- MnCoAl2 (P4/mmm), (110) slab, a half layer of Al termination above MnCo: r2SCAN tensile surface stress averaged over directions 3.6 N/m
- La3CoWO6S3 (P6_3/m), Mg incorporated on the La sublattice (Mg_La): r2SCAN with HSE06 band edges (remark: further charges may be stable) emission width at 300 K (electron capture at charge 0) 0.37 eV